Simulation summary

compound	symmetry	system	theory	remark	formation enthalpy [eV]
Al4 As2 P1 Sb1	#6	neutral Li interstitial (Li(i)), 32-atom cell, from the pure elements	DFT-r2SCAN	doubtful: it includes the strain energy of another functional's geometry	0.48